YPS [Pnma], (100) surface, ending in P over YS; r2SCAN; outward shift δz of outer P atoms with respect to mid-slab: -0.06 Å
Ge2IrLa [Cmcm, orthorhombic], (010) surface plane, Ge termination above La; r2SCAN; outward shift δz of outer Ge atoms with respect to mid-slab: -0.11 Å
AsAuBa [P63/mmc, hexagonal], (10-10) surface plane, half a layer of Ba termination above AuAs; r2SCAN+rVV10; outward shift δz of outer Ba atoms with respect to mid-slab: -0.27 Å
wurtzite CdS [P63mc], (21-30) surface, ending in CdS over CdS; r2SCAN+rVV10; outward shift δz of outer Cd atoms with respect to mid-slab: -0.54 Å; outward shift δz of outer S atoms with respect to mid-slab: 0.14 Å
In3Pd5 [Pbam, orthorhombic], (201) surface plane, Pd2In termination above PdIn; r2SCAN; outward shift δz of outer Pd atoms with respect to mid-slab: -0.15 Å; outward shift δz of outer In atoms with respect to mid-slab: 0.06 Å
Br9K3Mo2 [P63/m, hexagonal], (10-10) surface plane, half a layer of KBr termination above Br; r2SCAN+U+rVV10; outward shift δz of outer Br atoms with respect to mid-slab: -0.02 Å; outward shift δz of outer K atoms with respect to mid-slab: -0.48 Å
BO3Sm [P-1, triclinic], (010) surface plane, O termination above O and SmB; r2SCAN; outward shift δz of outer O atoms with respect to mid-slab: -0.05 Å
Al3La2MgPd4 [P-4m2, tetragonal], (112) surface plane, Al termination above Pd; r2SCAN; outward shift δz of outer Al atoms with respect to mid-slab: -0.17 Å
Tb5Sb3 [P63/mcm], (10-11) surface, ending in half a plane of Tb over Sb; r2SCAN+rVV10; outward shift δz of outer Tb atoms with respect to mid-slab: -0.31 Å
AgSe2Y [P212121, orthorhombic], (010) surface plane, Se termination above Se and YAg; r2SCAN; outward shift δz of outer Se atoms with respect to mid-slab: 0.05 Å
BaCu2As2 [I4/mmm], (101) surface, ending in As over Cu; r2SCAN; outward shift δz of outer As atoms with respect to mid-slab: -0.03 Å
BNa3S3 [C2/c, monoclinic], (11-1) surface plane, S termination above Na; r2SCAN; outward shift δz of outer S atoms with respect to mid-slab: 0.01 Å